Computed values

Formula & Symmetry & Case & Functional & Remark & Formation energy [eV] \\
\hline
Au1 Sb1 Sn1 & F-43m, no. 216 & neutral Cu interstitial defect, 24-atom simulation cell, with respect to the elemental phases & HSE06 hybrid DFT & doubtful: it includes the strain energy of another functional's geometry & 0.78 \\